compound & case & functional & remark & result \\
\hline
a-InGaZnO (In:Ga:Zn = 1:1:4) & O atom (neighbours Zn at 1.84 Å (which has 3 O), Zn at 1.96 Å (5 O), In at 2.13 Å (5 O)), no defects, quench #5, broadening = 1 eV, energy calibrated to expt. ZnO peak & r2SCAN with half a core hole & such values missed their lab check; a learned potential made the glass & onset energy of the oxygen K-edge NEXAFS spectrum at the 0.25 Mb level 531.34 eV; spectral centroid E$_{c}$ of the oxygen K-edge absorption in the range 528 to 548 eV 538.37 eV; O K-edge XAS peak position (1st of 3 peaks) 533.8 eV; photon energy of O K-edge absorption peak 2 of 3 538.5 eV; O K-edge absorption peak energy (3rd of 3 peaks) 542.9 eV \\
a-InGaZnO (In:Ga:Zn = 2:3:1) & O atom (neighbours Ga at 1.84 Å (which has 4 O), In at 2.10 Å (5 O), In at 2.18 Å (6 O)), no defects, quench #8, broadening = 1 eV, energy calibrated to expt. ZnO peak & r2SCAN with half a core hole & such values missed their lab check; a learned potential made the glass & onset energy of the oxygen K-edge NEXAFS spectrum at the 0.25 Mb level 531.97 eV; spectral centroid E$_{c}$ of the oxygen K-edge absorption in the range 528 to 548 eV 538.93 eV; O K-edge XAS peak position (1st of 4 peaks) 534.1 eV; photon energy of O K-edge absorption peak 2 of 4 537.9 eV; O K-edge absorption peak energy (3rd of 4 peaks) 540.2 eV; E$_{peak}$ (O K-edge XAS, peak 4 of 4) 545.2 eV \\
amorphous In-Ga-O with In:Ga = 3:1 & O atom (neighbours Ga at 1.95 Å (which has 6 O), In at 2.00 Å (4 O), In at 2.08 Å (5 O)), no defects, quench #5, broadening = 1 eV, energy calibrated to expt. ZnO peak & r2SCAN with half a core hole & such values missed their lab check; a learned potential made the glass & onset energy of the oxygen K-edge NEXAFS spectrum at the 0.25 Mb level 531.17 eV; spectral centroid E$_{c}$ of the oxygen K-edge absorption in the range 528 to 548 eV 538.77 eV; O K-edge XAS peak position (1st of 5 peaks) 532.6 eV; photon energy of O K-edge absorption peak 2 of 5 535.2 eV; O K-edge absorption peak energy (3rd of 5 peaks) 538.2 eV; E$_{peak}$ (O K-edge XAS, peak 4 of 5) 540.4 eV \\
amorphous In-Ga-O with In:Ga = 2:1 & O atom (neighbours Ga at 1.94 Å (which has 5 O), Ga at 2.09 Å (5 O), In at 2.17 Å (6 O), In at 2.22 Å (5 O)), no defects, quench #1, broadening = 1 eV, energy calibrated to expt. ZnO peak & r2SCAN with half a core hole & such values missed their lab check; a learned potential made the glass & onset energy of the oxygen K-edge NEXAFS spectrum at the 0.25 Mb level 532.49 eV; spectral centroid E$_{c}$ of the oxygen K-edge absorption in the range 528 to 548 eV 538.99 eV; O K-edge XAS peak position (1st of 3 peaks) 534.4 eV; photon energy of O K-edge absorption peak 2 of 3 538.0 eV; O K-edge absorption peak energy (3rd of 3 peaks) 541.0 eV \\
amorphous In-Ga-Zn oxide (In:Ga:Zn = 2:1:3) & O atom (neighbours Zn at 1.93 Å (which has 4 O), Zn at 2.01 Å (3 O), Ga at 2.02 Å (4 O), Zn at 2.02 Å (4 O); 2.64 Å from the defect) at an O vacancy (charge 0; the missing O was bonded to 2 In, 1 Ga and 1 Zn; nearest metals In at 1.7 Å, Zn at 1.9 Å, Ga at 2.1 Å, In at 2.7 Å and Zn at 3.7 Å), 1 eV broadening, energy scale calibrated to ZnO's measured peak & r2SCAN with half a core hole & such values missed their lab check; a learned potential made the glass & onset energy of the oxygen K-edge NEXAFS spectrum at the 0.25 Mb level 531.12 eV; spectral centroid E$_{c}$ of the oxygen K-edge absorption in the range 528 to 548 eV 538.98 eV; O K-edge XAS peak position (1st of 2 peaks) 536.4 eV; photon energy of O K-edge absorption peak 2 of 2 540.6 eV \\
a-InGaZnO$_{4}$ cooled at a rate of 270 × 10¹² K/s & O atom (neighbours Ga at 1.78 Å (which has 4 O), Zn at 1.89 Å (4 O), Zn at 1.96 Å (6 O); 3.32 Å from the defect) at an O vacancy (charge +2; the missing O was bonded to 1 Ga and 2 Zn; nearest metals Ga at 2.0 Å, Ga at 3.0 Å, Zn at 3.0 Å, Zn at 3.0 Å and Ga at 3.1 Å), 1 eV broadening, energies calibrated against the measured ZnO peak & r2SCAN with half a core hole & such values missed their lab check; a learned potential made the glass; includes a lasting rearrangement of the glass & onset energy of the oxygen K-edge NEXAFS spectrum at the 0.25 Mb level 531.99 eV; spectral centroid E$_{c}$ of the oxygen K-edge absorption in the range 528 to 548 eV 538.97 eV; O K-edge XAS peak position (1st of 3 peaks) 533.9 eV; photon energy of O K-edge absorption peak 2 of 3 537.1 eV; O K-edge absorption peak energy (3rd of 3 peaks) 541.9 eV \\
amorphous In-Zn-O with In:Zn = 2:1 & O atom (neighbours Zn at 2.12 Å (which has 4 O), In at 2.12 Å (6 O), In at 2.19 Å (6 O), In at 2.30 Å (6 O)), no defects, quench #6, broadening = 1 eV, energy calibrated to expt. ZnO peak & r2SCAN with a full core hole & such values missed their lab check; a learned potential made the glass & onset energy of the oxygen K-edge NEXAFS spectrum at the 0.25 Mb level 531.64 eV; spectral centroid E$_{c}$ of the oxygen K-edge absorption in the range 528 to 548 eV 538.14 eV; O K-edge XAS peak position (1st of 3 peaks) 533.3 eV; photon energy of O K-edge absorption peak 2 of 3 537.4 eV; O K-edge absorption peak energy (3rd of 3 peaks) 540.3 eV \\
amorphous In-Zn-O with In:Zn = 5:1 & O atom (neighbours In at 2.19 Å (which has 5 O), In at 2.22 Å (5 O), In at 2.23 Å (5 O), In at 2.44 Å (6 O)), no defects, quench #4, broadening = 1 eV, energy calibrated to expt. ZnO peak & r2SCAN with half a core hole & such values missed their lab check; a learned potential made the glass & onset energy of the oxygen K-edge NEXAFS spectrum at the 0.25 Mb level 531.32 eV; spectral centroid E$_{c}$ of the oxygen K-edge absorption in the range 528 to 548 eV 537.74 eV; O K-edge absorption peak energy (single peak) 534.0 eV \\
a-InGaZnO (In:Ga:Zn = 3:2:1) & O atom (neighbours Ga at 1.84 Å (which has 4 O), Zn at 2.14 Å (6 O), In at 2.27 Å (5 O), In at 2.31 Å (6 O); 3.29 Å from the defect) at an O vacancy (charge +2; the missing O was bonded to 2 In, 1 Ga and 1 Zn; nearest metals Zn at 2.5 Å, In at 2.8 Å, Ga at 2.8 Å, In at 3.3 Å and In at 3.5 Å), 1 eV broadening, energies calibrated against the measured ZnO peak & r2SCAN with half a core hole & such values missed their lab check; a learned potential made the glass; includes a lasting rearrangement of the glass & onset energy of the oxygen K-edge NEXAFS spectrum at the 0.25 Mb level 531.44 eV; spectral centroid E$_{c}$ of the oxygen K-edge absorption in the range 528 to 548 eV 538.82 eV; O K-edge XAS peak position (1st of 3 peaks) 533.0 eV; photon energy of O K-edge absorption peak 2 of 3 535.6 eV; O K-edge absorption peak energy (3rd of 3 peaks) 540.3 eV \\
a-InGaZnO (In:Ga:Zn = 2:1:1) & O atom (neighbours Zn at 1.96 Å (which has 4 O), In at 2.12 Å (6 O), In at 2.22 Å (6 O), In at 2.32 Å (5 O); 2.15 Å from the defect) at an O vacancy (charge 0; the missing O was bonded to 3 In and 1 Zn; nearest metals In at 1.8 Å, Zn at 2.1 Å, In at 2.3 Å, In at 2.3 Å and Ga at 3.3 Å), 1 eV broadening, energies calibrated against the measured ZnO peak & r2SCAN with half a core hole & such values missed their lab check; a learned potential made the glass & onset energy of the oxygen K-edge NEXAFS spectrum at the 0.25 Mb level 530.82 eV; spectral centroid E$_{c}$ of the oxygen K-edge absorption in the range 528 to 548 eV 538.61 eV; O K-edge XAS peak position (1st of 3 peaks) 532.9 eV; photon energy of O K-edge absorption peak 2 of 3 541.3 eV; O K-edge absorption peak energy (3rd of 3 peaks) 546.1 eV \\
a-InGaZnO (In:Ga:Zn = 4:1:1) & O atom (of a hydroxyl; neighbours In at 2.21 Å (which has 6 O), In at 2.25 Å (6 O), In at 2.30 Å (6 O); H at 1.018 Å; 1.02 Å from the defect) at interstitial H (charge +1; as a hydroxyl; nearest metals In at 2.5 Å, In at 2.6 Å, In at 2.6 Å, In at 2.7 Å and Ga at 2.8 Å), 1 eV broadening, energies calibrated against the measured ZnO peak & r2SCAN with half a core hole & such values missed their lab check; a learned potential made the glass & onset energy of the oxygen K-edge NEXAFS spectrum at the 0.25 Mb level 532.94 eV; spectral centroid E$_{c}$ of the oxygen K-edge absorption in the range 528 to 548 eV 539.66 eV; O K-edge XAS peak position (1st of 2 peaks) 535.0 eV; photon energy of O K-edge absorption peak 2 of 2 541.4 eV \\
a-InGaZnO (In:Ga:Zn = 3:1:1) & O atom (neighbours In at 2.08 Å (which has 4 O), In at 2.26 Å (4 O), In at 2.26 Å (6 O); 2.29 Å from the defect) at an O vacancy (charge 0; the missing O was bonded to 4 In; nearest metals In at 1.8 Å, In at 1.9 Å, In at 2.3 Å, In at 2.8 Å and Zn at 3.8 Å), 1 eV broadening, energies calibrated against the measured ZnO peak & r2SCAN with a full core hole & such values missed their lab check; a learned potential made the glass; the structure isn't a minimum in HSE06; includes a lasting rearrangement of the glass & onset energy of the oxygen K-edge NEXAFS spectrum at the 0.25 Mb level 529.81 eV; spectral centroid E$_{c}$ of the oxygen K-edge absorption in the range 528 to 548 eV 537.99 eV; O K-edge XAS peak position (1st of 4 peaks) 530.5 eV; photon energy of O K-edge absorption peak 2 of 4 532.6 eV; O K-edge absorption peak energy (3rd of 4 peaks) 534.5 eV; E$_{peak}$ (O K-edge XAS, peak 4 of 4) 538.9 eV \\
amorphous In-Ga-O with In:Ga = 1:5 & O atom (neighbours Ga at 1.85 Å (which has 4 O), Ga at 1.87 Å (5 O), Ga at 1.93 Å (5 O)), no defects, quench #3, broadening = 1 eV, energy calibrated to expt. ZnO peak & r2SCAN with a full core hole & such values missed their lab check; a learned potential made the glass & onset energy of the oxygen K-edge NEXAFS spectrum at the 0.25 Mb level 533.06 eV; spectral centroid E$_{c}$ of the oxygen K-edge absorption in the range 528 to 548 eV 538.87 eV; O K-edge XAS peak position (1st of 2 peaks) 534.4 eV; photon energy of O K-edge absorption peak 2 of 2 537.6 eV \\
a-InGaZnO (In:Ga:Zn = 5:1:6) & O atom (neighbours Zn at 1.97 Å (which has 4 O), In at 2.20 Å (3 O), In at 2.23 Å (6 O), In at 2.41 Å (6 O); 2.62 Å from the defect) at an O vacancy (charge 0; the missing O was bonded to 1 In and 2 Zn; nearest metals In at 1.3 Å, Zn at 1.7 Å, Zn at 2.7 Å, Zn at 2.8 Å and Zn at 3.2 Å), 1 eV broadening, energies calibrated against the measured ZnO peak & LAK with a full core hole on r2SCAN geometries & such values missed their lab check; a learned potential made the glass; includes a lasting rearrangement of the glass & onset energy of the oxygen K-edge NEXAFS spectrum at the 0.25 Mb level 531.62 eV; spectral centroid E$_{c}$ of the oxygen K-edge absorption in the range 528 to 548 eV 537.80 eV; O K-edge XAS peak position (1st of 2 peaks) 533.9 eV; photon energy of O K-edge absorption peak 2 of 2 537.2 eV \\
amorphous Ga-Zn-O with Ga:Zn = 1:2 & O atom (neighbours Zn at 1.95 Å (which has 4 O), Zn at 1.98 Å (3 O), Ga at 2.00 Å (4 O), Zn at 2.10 Å (4 O); 2.28 Å from the defect) at an O vacancy (charge 0; the missing O was bonded to 2 Ga and 2 Zn; nearest metals Ga at 1.5 Å, Zn at 1.5 Å, Ga at 1.9 Å, Zn at 2.9 Å and Ga at 3.5 Å), 1 eV broadening, energies calibrated against the measured ZnO peak & r2SCAN with a full core hole & such values missed their lab check; a learned potential made the glass & onset energy of the oxygen K-edge NEXAFS spectrum at the 0.25 Mb level 531.26 eV; spectral centroid E$_{c}$ of the oxygen K-edge absorption in the range 528 to 548 eV 538.60 eV; O K-edge XAS peak position (1st of 4 peaks) 533.5 eV; photon energy of O K-edge absorption peak 2 of 4 536.7 eV; O K-edge absorption peak energy (3rd of 4 peaks) 539.5 eV; E$_{peak}$ (O K-edge XAS, peak 4 of 4) 542.9 eV \\
amorphous Ga-Zn-O with Ga:Zn = 5:1 & O atom (neighbours Ga at 1.86 Å (which has 4 O), Ga at 1.91 Å (4 O), Ga at 2.06 Å (5 O); 1.6 Å from the defect) at an O vacancy (charge +2; the missing O was bonded to 2 Ga and 1 Zn; nearest metals Ga at 2.0 Å, Ga at 2.1 Å, Zn at 2.5 Å, Ga at 3.6 Å and Zn at 3.7 Å), 1 eV broadening, energies calibrated against the measured ZnO peak & LAK with a full core hole on r2SCAN geometries & such values missed their lab check; a learned potential made the glass & onset energy of the oxygen K-edge NEXAFS spectrum at the 0.25 Mb level 532.48 eV; spectral centroid E$_{c}$ of the oxygen K-edge absorption in the range 528 to 548 eV 538.50 eV; O K-edge XAS peak position (1st of 3 peaks) 533.6 eV; photon energy of O K-edge absorption peak 2 of 3 540.8 eV; O K-edge absorption peak energy (3rd of 3 peaks) 545.5 eV \\